{"formula": "P vacancy near the Al₂O₃/InP(001) (In-terminated) interface", "case": "2.0 Å into the InP from interface 1, the upper cation-terminated (001) face of InP against Al2O3, at a site bonded to 4 In", "xc": "TASK", "remark": "one site in one model; includes a wider rearrangement of the stack; a charge may be bound only by the small cell; the same calculation in HSE06 missed its lab check", "+1/0 trap level above the InP valence band edge [eV]": 0.94}
{"formula": "O-vacancy defect close to the HfO₂-on-InP(001) interface (InP termination: In)", "case": "2.1 Å into the amorphous HfO2 from interface 1, the upper cation-terminated (001) face of InP against HfO2, at a site bonded to 3 Hf", "xc": "HISS", "remark": "one site in one model; a metastable level in HSE06; includes a wider rearrangement of the stack; the carrier is trapped on other atoms nearby; not converged with the cell's size; the same calculation in HSE06 missed its lab check", "+1/0 trap level above the InP valence band edge [eV]": 0.73}